First-principles data

With DFT (PBEsol), we obtain for Cd₂MgSeSTe (space group Cm) a computed lowest direct bandgap of 0.969 eV.
With HSE06 hybrid DFT, we obtain for YHf2N3 (space group P-3m1) (+2% uniaxial strain along [0001], other dimensions held) a computed bandgap of 0.0 eV.
Calculations on Mo₂CaO₅ (space group P2₁/m) (+3% equibiaxial strain in (100)) with r2SCAN meta-GGA yield a cell parameter a of 5.077 angstrom, a b lattice parameter of 3.437 angstrom, a lattice parameter c of 12.18 angstrom, a density of 4.874 g/cc, a mean nearest-neighbour distance of 1.946 angstrom and a d_min(Ca–first shell) of 2.379 angstrom.
Calculations on BiSnIn₅Sb₂Te (space group P1) with MACE-MPA-0+D3(BJ) (machine-learned potential) yield a GH of 12.92 GPa, a Young's modulus (Voigt–Reuss–Hill average) of 35.06 GPa, an ω_max(Γ) of the simulation cell of 188.4 1/cm, a ΔH_mix relative to In₅SnSb₃Te (P1) and In₅SnBi₃Te (P1) of 1.064 meV atom⁻¹, a Poisson's ratio (Hill) of 0.357 and a polycrystalline P-wave velocity of 3.135 km s⁻¹.
With r2SCAN meta-GGA, we obtain for Y3Au2In (space group P4/mmm) (+2% biaxial strain in the (100) plane) a mean atomic volume of 25 Å^3/atom.
With HSE06 hybrid DFT, we obtain for MgSc2HfO6 (space group R-3) an electron band mass of 2.35 m_0.
Calculations on CdBeZn2S4 (space group P3m1) with r2SCAN+D3(BJ) yield an orientationally averaged electronic relative permittivity εr,∞ of 5.325, a n∞ (orientational average) of 2.308 and an optical birefringence (extraordinary minus ordinary) of 0.080.
With DFT (PBEsol), we obtain for BiAl₂PTe₄ (space group P2/m) a formation enthalpy of 0.0 eV/atom.
With SevenNet-0 (machine-learned potential), we obtain for PtAuAgIn (space group P42/mmc) a formation enthalpy of -0.2 eV/atom.
With PET-OMAD-S (machine-learned potential), we obtain for SnHfO₄ (space group I4̄m2) (-0.8% equibiaxial strain in (110)) a mean atomic volume of 14 Å^3/atom.
With HSE06 hybrid DFT, we obtain for AuIr₃ (space group R3̄m) a N(E) within ~0.2 eV of EF of 0.696 states/eV per atom and an average Fermi velocity of 6.614 10⁵ m/s.
Calculations on Ag₅Sr (space group F4̄3m) (P = 1 GPa) with PET-OMat-S (machine-learned potential) (remark: without LO-TO splitting) yield a highest phonon wavenumber at q = 0 (without LO–TO splitting) of 210 1/cm.
Calculations on Ta₂AlLaO₈ (space group Imm2) with PET-OMat-S (machine-learned potential) yield a GH of 47.06 GPa, a Young's modulus (Voigt–Reuss–Hill average) of 127.3 GPa, a Poisson's ratio (Hill) of 0.353, a polycrystalline P-wave velocity of 5.539 km s⁻¹, a vt (polycrystal) of 2.639 km s⁻¹ and a θD from the mean sound velocity of 371.8 K.
With DFT-LDA, we obtain for In₂GeSTe₂ (space group Fmm2) a N(E) within ~0.4 eV of EF of 0.395 states/eV per atom.
With r2SCAN meta-GGA, we obtain for monoclinic silver carbonate ((010)-plane biaxial strain: +1.5%, cell clamped out of plane) (remark: without LO-TO splitting) a highest phonon wavenumber at q = 0 (without LO–TO splitting) of 1503 1/cm.
Calculations on MgCd2Ti3Ru3Ir3 (space group Imm2) with DFT (PBEsol) yield a B0 of 212 GPa.
With r2SCAN meta-GGA, we obtain for ZrGe2 (space group Fddd) a room-temperature resistivity of 17 μΩ·cm. In experiments on ZrGe2 (Cmcm), the resistivity is 126 μΩ cm (298 K).
Calculations on Bi2GeO5 (space group Cmc21) with optB88-vdW (remark: doubtful: it includes the strain energy of another functional's geometry) yield a formation enthalpy of -1.6 eV/atom.
With HSE06 hybrid DFT, we obtain for Ti₂N (dititanium nitride) (space group P6₃/mmc) a N(E) within ~0.2 eV of EF of 0.683 states/eV per atom.
Calculations on ordered Ga₀.₅Al₀.₅N (space group P3m1) ((101̄0)-plane biaxial strain: +2.4%, cell clamped out of plane) with r2SCAN meta-GGA yield a mean nearest-neighbour distance of 1.933 angstrom, a d_min(Ga–first shell) of 1.957 angstrom and a longest Ga bond length in the first coordination shell of 2.005 angstrom.
Calculations on YInSe3 (space group R3m) with MACE-MPA-0+D3(BJ) (machine-learned potential) yield a softest optical mode frequency at q = 0 (negative if unstable) of 31.38 1/cm.
Calculations on Ga₃InTe₂Se₂ (space group R3m) (+1% equibiaxial strain in (0001)) with rVV10 yield a mean atomic volume of 30 Å^3/atom.
Calculations on YScGa2N4 (space group P4mm) (on the lattice of YScIn2N4) with DFT (PBEsol) (remark: without LO-TO splitting) yield a highest phonon wavenumber at q = 0 (without LO–TO splitting) of 677 1/cm.
Calculations on FeRbSe₂ (space group I4̄m2) with DFT (PBEsol) (remark: not the ground state) yield a N(E) within ~0.2 eV of EF of 0.907 states/eV per atom, an average Fermi velocity of 2.974 10⁵ m/s, a degree of spin polarisation around EF of -14.54 %, a GH of 19.99 GPa, a Young's modulus (Voigt–Reuss–Hill average) of 49.24 GPa and a single-crystal elastic constant C11 of 59.47 GPa.